Q: What does DFT-r2SCAN give for the (100) surface of FeTe2 (iron ditelluride) [No. 205] (half a layer of Fe termination above Te)?
A: The outward displacement of the outermost Fe atoms relative to the slab centre is -2.03 Å.

Task: estimate the DFT-r2SCAN result for the (100) surface of LiScSi2O6 [C2/c] (ending in half a plane of O over O, Si, half a plane of O and LiSc).
Answer: outward displacement of the outermost O atoms relative to the slab centre -1.75 Å

Task: estimate the r2SCAN+U result for the (0001) surface of CaNiC2O6 [No. 148] (half a layer of Ni termination above CO3).
Answer: outward displacement of the outermost Ni atoms relative to the slab centre -0.29 Å

Task: estimate the DFT-r2SCAN result for the (010) surface of Sr2GeO4 (strontium orthogermanate) [No. 14] (half a layer of Sr termination above O).
Answer: outward displacement of the outermost Sr atoms relative to the slab centre -0.18 Å

Q: What does DFT-r2SCAN give for the (100) surface of TlH2PO4 (thallium(I) dihydrogen phosphate) [No. 14] (half a layer of H termination above O)?
A: The outward displacement of the outermost H atoms relative to the slab centre is 0.09 Å.

Task: estimate the DFT-r2SCAN result for the (001) surface of KEuPdO3 [C2/m] (ending in K over O).
Answer: outward displacement of the outermost K atoms relative to the slab centre -0.20 Å

Q: What does DFT-r2SCAN give for the (001) surface of Gd2GeO5 [P21/c] (ending in O (out of GdO) over Gd, Ge, half a plane of O, O, O, Gd (out of GdO), GdO, O, O, Gd, Ge, 4 O, Ge, Gd, O, O, GdO and GdO)?
A: The outward displacement of the outermost O atoms relative to the slab centre is -0.02 Å.

Task: estimate the r2SCAN+rVV10 result for the (01-12) surface of TmTlTe2 [No. 166] (Te termination above TlTm).
Answer: outward displacement of the outermost Te atoms relative to the slab centre 0.01 Å

Q: What does r2SCAN+rVV10 give for the (110) surface of GaBi3S6 [No. 36] (S termination above Bi, S and S)?
A: The outward displacement of the outermost S atoms relative to the slab centre is 0.11 Å.

Task: estimate the r2SCAN+U result for the (010) surface of Fe3Ca2O8 [No. 2] (O termination above O and Fe).
Answer: outward displacement of the outermost O atoms relative to the slab centre -0.13 Å

Q: What does DFT-r2SCAN give for the (131) surface of CdMg5S6 [No. 12] (CdMg5S6 termination above CdMg5S6)?
A: The outward displacement of the outermost S atoms relative to the slab centre is 0.07 Å, the outward displacement of the outermost Mg atoms relative to the slab centre is -0.13 Å and the outward displacement of the outermost Cd atoms relative to the slab centre is -0.04 Å.

Q: What does DFT-r2SCAN give for the (010) surface of CoGeTe [Pbca] (ending in Ge over Co)?
A: The outward displacement of the outermost Ge atoms relative to the slab centre is -0.40 Å.